Calculated properties

Q: What does r2SCAN meta-GGA give for Si on Al's site next to a vacancy of Al in wurtzite AlN in P63mc (charge -2) (remark: such values missed their lab check, which had only other elements)?
A: The initial-state E_B(defective) − E_B(pristine) for Al 2p, averaged over 3 atoms 2.6 Å from the defect center is -0.98 eV, the Al 2p initial-state CLS (binding-energy scale, perfect-crystal reference) of one atom at a distance of 2.7 Å from the defect centre is -1.14 eV, the initial-state ΔE_B(Al 2p), defective minus perfect crystal, for a single atom 3.4 Å from the defect centre (lower signed value of 2 site types there) is -1.34 eV, the initial-state chemical shift of the aluminum 2p binding energy, referenced to the perfect lattice, for the atom with the higher value of 2 distinct kinds lying 3.4 Å from the centre of the defect is -1.18 eV, the Al 2p initial-state CLS (binding-energy scale, perfect-crystal reference) of one atom at a distance of 4.0 Å from the defect centre is -1.34 eV and the initial-state ΔE_B(Al 2p) w.r.t. perfect crystal (avg. of 2 atoms at r = 4.1 Å from defect center, lower-valued of 2 site types at this r) is -1.38 eV.

Q: What does r2SCAN meta-GGA give for carbon at the aluminum position in alpha-alumina in R-3c (charge +1) (remark: such values missed their lab check, which had only other elements)?
A: The initial-state E_B(defective) − E_B(pristine) for Al 2p, averaged over 3 atoms 2.9 Å from the defect center is 0.76 eV, the initial-state ΔE_B(Al 2p), defective minus perfect crystal, for a single atom 3.1 Å from the defect centre (lower signed value of 2 site types there) is 0.50 eV and the initial-state chemical shift of the aluminum 2p binding energy, referenced to the perfect lattice, for the atom with the higher value of 2 distinct kinds lying 3.1 Å from the centre of the defect is 0.65 eV.